Simulation summary

crystal	space group	functional	d_min(As–first shell) [Å]	longest center-to-vertex distance in the As coordination polyhedron [Å]
Sb2AsS2	C2/m	HSE06+D3	2.429	2.681
B6As5Sb	Pm	hybrid DFT (HSE06)	2.030	2.115